C22H32Cl2Cu2N6O10 [P-1] was studied in r2SCAN+rVV10, where its abs(C_Q) for Cl equals 0.825 MHz and its highest Cl NQR frequency equals 0.429 MHz.
Within r²SCAN, HfNiRhPd [Pmmm] is found to have a net spin moment of 0.15 μB/atom.
Within r2SCAN+rVV10, C3H7NO2S [P21/c] is found to have an energy separation between the two highest valence bands of 0.00 eV.
Within r²SCAN, CSbTi₄ [C2/c, no. 15] is found to have a bare intraband plasma frequency ħω_p of 1.92 eV, a lowest unscreened intraband plasma energy over electric-field directions of 1.67 eV, a position of the lowest plasmon resonance of 17.68 eV, a solar-weighted absorptance of an optically thick sample of 47 %, a T_lum (film thickness 10 nm) of 26 % and a hyperbolic spectral bandwidth Δ(ħω) of 0.00 eV.